antipolar o-HfO₂ (010) film (Pbca, freestanding, 6 cation layers thick), Miller indices referred to a 10.0 × 5.2 × 5.0 Å cell, NH substituted for O, 2 per 50 Å² surface cell on each side by one-shot HSE06 on r2SCAN+rVV10 orbitals and geometries (remark: not checked against measurements; the bare film is only metastable; sensitive to the arrangement of H) -> change in ionization potential relative to the bare film (from the bulk VBM, averaged over both surfaces) -1.34 eV